Calculated properties

(10-10) hexagonal-diamond Ge surface (No. 194), 10.4 Å film, hydrogen-capped / DFT (PBEsol) / excess energy per unit surface area vs. the bulk and free H2 molecules: 0.332 J m⁻²